Simulation summary

formula & space group & theory & volume [Å³/atom] \\
\hline
WTi$_4$N$_5$ & Fmmm & DFT (r2SCAN) & 9.7 \\